crystal, symmetry, functional, remark, ΔH_mix relative to Rb₂GeAs₂ (Ibam) and K₂GeAs₂ (Ibam) [meV atom⁻¹]
ordered K₁.₅Rb₀.₅GeAs₂, "Cm, No. 8", AM05, doubtful: it includes the strain energy of another functional's geometry, 2.397